crystal	case	theory	remark	result
bare CuO(111)	reaction Cu(acnac)* + Hacnac(g) → Cu(acnac)2* + H* (on O) (acnac = 4-iminopent-2-en-2-olate) at a top Cu atom (originally bonded to 3 O), 1.39 nm² cell	rev-vdW-DF2//r2SCAN+rVV10	not checked against measurements; a state may be metastable; another spin state is close in energy; includes a change of distant moments; its electronic state is in doubt; r2SCAN+rVV10 distorts this crystal's cell	reaction energy for uptake of the ligand -1.10 eV
Hf0.5Zr0.5O2:Gd (Pca2₁, 12.5% cation-site substitution, 3.12% of O sites vacant for charge balance)	(001) film at +2% biaxial strain, one quasi-random Hf14Zr14Gd4O62 cell, uniform polarization reversal with oxygen crossing the cation planes, through Pbcm	HSE06 on r2SCAN+rVV10 geometries	4f levels left out	calculated energy band gap (at the transition state) 4.69 eV